At the r2SCAN+rVV10 level, one V atom on free-standing pristine monolayer 1T-HfSe2 (where it lands) (remark: the spin state depends on the k-mesh) shows a Hirshfeld magnetic moment of V of 2.34 μB and a total magnetic moment of 1 μB.
According to r2SCAN+rVV10, V (single atom) / free-standing pristine 1L 1H-WSe2 (at the highest point of the minimum-energy path through the sheet) (remark: the spin state depends on the k-mesh; the top is a crossing of two electronic states) has a Hirshfeld magnetic moment of V of 2.03 μB and a total magnetic moment of 3 μB.